Compound, Symmetry, System, Theory, Remark, γ_surf [J/m²]
AlPtHf, P-62m, "(10-10) surface plane, 6.1 Å film", PBEsol, -, 2.32
Pt2SrAs2, P21/c, "(001) surface plane, 13.3 Å film", PET-OMAD-S (machine-learned potential), -, 0.67
ZnRu2W, P4/mmm, "(110) surface plane, 6.5 Å film", HSE06, doubtful: it includes the strain energy of another functional's geometry, 2.71
Ru5Hf4Y, P4/mmm, "(110) surface plane, 4.6 Å film", r2SCAN, -, 2.22
Ir5Ta, Cmmm, "(100) surface plane, 7.7 Å film", r²SCAN+SOC, doubtful: it includes the strain energy of another functional's geometry, 3.38
AlRu3NbTi, Amm2, "(010) surface plane, 4.3 Å film", r2SCAN, -, 2.55
InTl4I5, Immm, "(010) surface plane, 6.9 Å film", r2SCAN, -, 0.07
Ga3InPAs3, P1, "(010) surface plane, 8.1 Å film", r2SCAN, -, 0.65
Cu4AgNi, P-3m1, "(11-20) surface plane, 7.8 Å film", r2SCAN, -, 1.51
SrN6, Fddd, "(010) surface plane, 14.4 Å film", r2SCAN, -, 0.40
InCu2Pd3, Cmmm, "(010) surface plane, 18.5 Å film", HSE06, doubtful: it includes the strain energy of another functional's geometry, 1.18
Zn5Ir6Ge, Cmmm, "(010) surface plane, 6.4 Å film", PET-MAD-S 1.6 (machine-learned potential), -, 1.90
InBiTe2, R-3m, "(11-20) surface, 4.5 Å film", HSE06, doubtful: it includes the strain energy of another functional's geometry, 0.20
ZnPdSrGe2, I-4m2, "(100) surface plane, 6.4 Å film", MACE-MPA-0 (machine-learned potential), -, 0.83
SnV2, I4/mmm, "(110) surface plane, 11.4 Å film", PET-OMat-S (machine-learned potential), -, 1.30
HfSeTe, F-43m, "(100) surface plane, 9.7 Å film", MACE-MPA-0 (machine-learned potential), doubtful: the cell's symmetry or starting geometry may have kept it from a lower structure, 0.57